Simulation summary

Calculations on an O atom (neighbours Zn at 1.90 Å (which has 4 O), Zn at 1.97 Å (5 O), In at 2.11 Å (6 O), Zn at 2.26 Å (5 O)) in glassy InGaZnO4 (defect-free, quenched sample 3, 1 eV broadening, energy scale calibrated to ZnO's measured peak) with r2SCAN with a full core hole (remark: not checked against measurements; a learned potential made the glass) yield a peak cross-section of the O K-edge absorption (1st of 2 peaks) of 0.92 Mb and a peak cross-section of the O K-edge absorption (2nd of 2 peaks) of 1.08 Mb.